Calculated properties

We ran DFT-r2SCAN on ZnBeGe2N4 in I-4 and found that its energy of formation is -0.5 eV per atom. We ran r2SCAN+U on TaInMn₂O₆ in #146 and found that its energy of formation is -2.4 eV per atom. We ran DFT-r2SCAN on B2 ScCd in Pm-3m and found that its energy of formation is -0.3 eV per atom. When W₄V₂O₁₇ in #2 is calculated with DFT-r2SCAN, the energy of formation is -2.3 eV per atom. When Al₂Ir₂Sc₃Ho₅ in #216 is calculated with DFT-r2SCAN, the energy of formation is -0.6 eV per atom. We ran DFT-r2SCAN on TaKSe₃ in #62 and found that its energy of formation is -1.1 eV per atom. We ran DFT-r2SCAN on NaNbN2 in P3121 and found that its energy of formation is -0.9 eV per atom. We ran DFT-r2SCAN on Ni₃Co₂P₃ in #55 and found that its energy of formation is -0.4 eV per atom. We ran DFT-HSE06 on KCuTe in P63/mmc and found that its energy of formation is -0.8 eV per atom. In experiments on Ta2Si (I4/mcm), the formation enthalpy is -29.3 kcal/mol (298 K). When Ta2Si in I4/mcm is calculated with DFT-PBEsol, the energy of formation is -0.6 eV per atom. When Si17O6N14 in P21 is calculated with DFT-r2SCAN, the energy of formation is -1.6 eV per atom. When CaGa2As2 in R-3m is calculated with r2SCAN+rVV10, the energy of formation is -0.8 eV per atom. We ran DFT-r2SCAN on Be₂₃Zn₈PbTe₃₂ in #111 and found that its energy of formation is -0.4 eV per atom. We ran DFT-r2SCAN on Nb₃Ge in #123 and found that its energy of formation is -0.2 eV per atom. When Lu2Sc3O7 in C2/m is calculated with DFT-PBEsol, the energy of formation is -3.5 eV per atom. We ran r2SCAN+rVV10 on Al₁₂Cd₄BaSe₉S₁₂ in #35 and found that its energy of formation is -1.1 eV per atom. We ran r2SCAN+rVV10 on FeErHoB₆ in #55 and found that its energy of formation is -0.7 eV per atom. Experiment gives BN (P63mc) a formation enthalpy of -262 kJ/mol, or -1.36 eV/atom (w-BN (wurtzitic), 298 K, derived from measured w-BN to h-BN transformation enthalpy, differential scanning calorimetry). When wurtzite BN is calculated with DFT-r2SCAN, the energy of formation is -1.3 eV per atom. We ran DFT-r2SCAN on GaCo₁₆Nb₁₆Ge₁₅ in #217 and found that its energy of formation is -0.5 eV per atom. We ran r2SCANh on Si₁₅BC₁₆ in #8 and found that its energy of formation is -0.2 eV per atom. We ran r2SCAN+U on W₁₂AlY₁₁O₄₈ in #8 and found that its energy of formation is -2.9 eV per atom. When Tl3Lu2AlCl18 in P21212 is calculated with DFT-r2SCAN, the energy of formation is -1.6 eV per atom. We ran DFT-r2SCAN on NbGeB in Cmcm and found that its energy of formation is -0.4 eV per atom. We ran DFT-r2SCAN on Ta₂₈Sb₅Se₄ in #111 and found that its energy of formation is -0.2 eV per atom.